Within rev-vdW-DF2//r2SCAN+rVV10, the etch step Cl2(g) → Cl (held as an anion, near the surface but with no covalent bond to it) + Cl (on a further Si and a further Si), with the surface's Si-Si parted (the first reaction of Cl2 near the Si-Si back bond of (*Si)2SiCl2; once the site has reacted with 1 HCl) on Si(100)-(2×1) passivated with one H per dimer atom (two per dimer) (1.18 nm² cell) (remark: not checked against measurements) is found to have an initial-state adsorption energy E$_{ads}$ (negative values indicate binding) of -0.29 eV and a reaction energy from the separated reactants to the product of -1.29 eV.

Within optB88-vdW//rev-vdW-DF2, the reaction Ru(cyclo[C(CH(CH3)2)CHCHC(CH2)CHCH])* → Ru* + cyclo[C(CH(CH3)2)CHCHC(CH2)CHCH]* on Ru(0001) (remark: the same calculation in rev-vdW-DF2 missed its lab check) is found to have an activation energy from the adsorbed reactant of 0.34 eV.